Computed values

DFT-HSE06 gives Cu2 Na2 Se4 Ti1 (#12) a calculated electronic band gap of 0.00 eV.
r²SCAN+U+rVV10 gives Ag2 Cl8 Mn1 Rb1 (#2) a separation of the two highest valence bands in the VBM spin channel of 0.06 eV.
DFT-r2SCAN predicts that Nb14 Pd1 Pt1 (#65) has an ε″ (interband, 0.5 eV) of 155, an ε″ (interband, 0.75 eV) of 96, an ε″ (interband, 1 eV) of 63, an ε″ (interband, 1.25 eV) of 44, an ε″ (interband, 1.5 eV) of 34 and an ε″ (interband, 2 eV) of 25.
DFT-r2SCAN gives Al1 Ca1 O6 Sc1 Si1 (#14) an electric field gradient Vzz at Ca of 4.03 ×10²¹ V/m², a calcium electric field gradient (EFG) asymmetry parameter of 0.60, a Ca NQCC (absolute value) of 3.98 MHz, a highest zero-field quadrupole resonance frequency of the Ca nuclei of 0.820 MHz, an electric field gradient Vzz at Sc of 0.85 ×10²¹ V/m² and a scandium electric field gradient (EFG) asymmetry parameter of 0.43.
DFT-r2SCAN gives Bi2 O4 Pu1 Te1 (#123) a mean atomic volume of 17.7 A^3/atom.
r²SCAN+rVV10 gives C₁₂H₁₀Br₃N₃O₂ (#2) a number of electrons in occupied 2p states per C atom of 2.4, a carbon 2p band centre (filled states only, valence band top at zero) of -6.02 eV, a number of electrons in occupied 1s states per H atom of 0.5, a hydrogen 1s band centre (filled states only, valence band top at zero) of -7.17 eV, a number of electrons in occupied 2p states per O atom of 4.8 and an oxygen 2p band centre (filled states only, valence band top at zero) of -4.09 eV.
DFT-r2SCAN predicts that Ga1 Sc6 Si2 (#71) has a number of electrons in occupied 3d states per Sc atom of 1.9, an occupied Sc 3d band center relative to the Fermi level of -1.44 eV, a number of electrons in occupied 4s states per Ga atom of 1.3, an occupied Ga 4s band center relative to the Fermi level of -6.41 eV, a number of electrons in occupied 4p states per Ga atom of 2.8 and an occupied Ga 4p band center relative to the Fermi level of -2.05 eV.
DFT-r2SCAN gives Ba1 O8 Pt1 V2 (#147) an electron effective mass of 4.10 m_0.
DFT-HSE06 gives perovskite-type rubidium niobate (#38) a calculated minimum direct energy gap of 4.65 eV and a calculated SOC-corrected band gap of 3.76 eV.
DFT-r2SCAN predicts that Fe1 W3 (#65) has a L* value of 80, a colour parameter a* of 0.00, a CIE b* of 3 and a colour coordinate C* (CIELAB) of 3.
r²SCAN+rVV10 gives C16H34N6O4S2 (P-1) a hole effective mass along [100] of 2.0 m_0 and a hole effective mass at 10° from the b axis of 11 m_0.
DFT-r2SCAN predicts that C5 La4 Ni3 (#12) has a L* value of 73, a colour parameter a* of 1, a CIE b* of 6 and a colour coordinate C* (CIELAB) of 6.
r²SCAN+rVV10 predicts that I4 Li1 Pu1 (#10) has a heat of formation of -1.38 eV atom⁻¹.
r²SCAN+rVV10 predicts that the 121Sb Mössbauer spectrum of La4SbTe7 (P-4m2) has a Sb isomer shift relative to InSb of -1.99 mm/s, an electric quadrupole interaction parameter eQV_zz for antimony of 20.12 mm/s, an electric field gradient Vzz at Sb of -45.9 ×10²¹ V/m² and an antimony electric field gradient (EFG) asymmetry parameter of 0.00.
r²SCAN+U predicts that Ca1 O12 Pu3 Rb4 (#229) has a mean atomic volume of 16.0 A^3/atom.
r²SCAN+rVV10 predicts that Ba2CdZnSb2F2 (P-4m2) has an electron effective mass of 0.19 m_0.
r²SCAN+U predicts that F6 Fe1 Rh1 (#148) has an electron effective mass of 1.80 m_0.
DFT-r2SCAN gives La1 Li2 Np1 O2 Se2 (#99) a distance between the nearest neptunium and oxygen atoms of 2.34 Å, a distance between the nearest lanthanum and oxygen atoms of 2.38 Å and a distance between the nearest lithium and selenium atoms of 2.53 Å.
DFT-r2SCAN gives ordered Mg₃In₁.₅Al₀.₅ (#164) an ε″ (interband, 3 eV) of 4.6 and an ε″ (interband, 5 eV) of 0.94.
DFT-r2SCAN predicts that Al2 Ga1 Rh5 (#55) has a shear modulus G of 101 GPa, a Young's modulus of 263 GPa, a Poisson ratio (ν) of 0.30, a volumetric mass density of 9.77 g/cm³, a bulk modulus of 222 GPa and a Ranganathan–Ostoja-Starzewski anisotropy index of 0.16.
r²SCAN+rVV10 shifted to the HSE06 gap predicts that Fr2 I6 Lu1 Na1 (#225) has an E_onset (direct absorption, α = 10/μm) of 4.79 eV, a direct optical absorption coefficient α at λ = 589 nm of 0.00 per μm and an ideal PCE at 0.5 μm absorber thickness (direct transitions only) of 0.0 %.
DFT-r2SCAN predicts that Cu3Au-type HfPt₃ has a g(EF) of 0.048 per eV per atom.
r²SCAN+rVV10 predicts that As2 Ra1 Sr2 (#164) has a calculated lowest direct bandgap including spin-orbit interaction of 1.70 eV.
r²SCAN+rVV10 gives Nb7 Te12 (#12) an average QTAIM atomic volume of Nb of 16.2 Å³ and an average QTAIM atomic volume of Te of 32.3 Å³.
r²SCAN+rVV10 predicts that Br8 H2 K1 Np1 (#2) has an electron effective mass along [011] of 1.7 m_0 and an effective electron mass at 9° to the a* axis of 18 m_0.
DFT-r2SCAN gives Fe1 Ir3 La2 P4 (#115) a lanthanum 5d density of states at the Fermi energy per eV per lanthanum atom of 0.43, a lanthanum 4f density of states at the Fermi energy per eV per lanthanum atom of 0.076, an iron 3d density of states at the Fermi energy per eV per iron atom of 1.37, an iridium 5d density of states at the Fermi energy per eV per iridium atom of 0.34 and a phosphorus 3p density of states at the Fermi energy per eV per phosphorus atom of 0.19.
DFT-r2SCAN predicts that Mg1 Rh9 V2 (#123) (remark: metallic, and in good metals electrons carry most of the heat) has a bulk-to-shear modulus ratio of 1.86, a longitudinal wave velocity of 6.22 km s⁻¹, a shear sound velocity of 3.48 km s⁻¹, a mean acoustic wave velocity of 3.87 km s⁻¹, a Debye temp. of 482 K and a minimum lattice thermal conductivity of 1.3 W/(m·K).
r²SCAN+rVV10 predicts that C7H9N3O (P21/c) has an E above hull of 178 meV atom⁻¹, a cohesive energy of the solid of 4.78 eV atom⁻¹ and a volumetric mass density of 1.39 g/cm³.
DFT-r2SCAN gives Mg2Pt5ZnSi2 (P4/mbm) a mean atomic volume of 15.4 A^3/atom.
DFT-r2SCAN gives Ru4 Ti5 V1 (#123) an unscreened plasma frequency of 3.27 eV, a r.m.s. Fermi speed of 3.49 ×10⁵ m/s, an interconnect figure of merit ρλ of 21.0 ×10⁻¹⁶ Ω m², a minimum plasma frequency of 2.84 eV, a ħω_p (max) of 3.47 eV and an electrical resistivity times electron mean free path (ρ·λ) for transport along the best axis of 18.2 ×10⁻¹⁶ Ω m².
DFT-r2SCAN predicts that F6 Ir1 Ru1 (#149) has an absolute local spin moment on Ru including SOC of 0.61 Bohr magnetons.
r²SCAN+SOC predicts that GaAlP2 (R3m) has a spin-orbit split-off energy of 0.072 eV, a valence-band spin-splitting energy of 0.00 meV and a conduction-band spin splitting of 2 meV.